Crystal, Space group, Case, Method, Result
Be3ZnSe4, I-42m, "temperature: 300, bands: hse06, carriers: holes, doping: 19", strained cells' stresses (r2SCAN), "longitudinal modulus, as AMSET was given it 140 GPa"
Ho4O5Cl2, R-3m, -, r2SCAN+D4, static dielectric constant 10.7